DFT results

r2SCAN+rVV10 with HSE06 band edges run on hexagonal CdS [P63mc, #186], Cd-site Li (Li_Cd), 2b position, (x, y, z) = (1/3, 2/3, 0.25), growth chemical potentials giving the defect its lowest E_form (remark: further charges may be stable) finished: formation energy with Fermi level in mid gap = 0.43 eV
r2SCAN with HSE06 band edges run on cubic Ga8SbAs7 [F-43m, #216], As-site O (O_As), at (0.0, 0.25, 0.25), Wyckoff 24g, synthesis conditions most conducive to this defect finished: formation energy with Fermi level in mid gap = 2.38 eV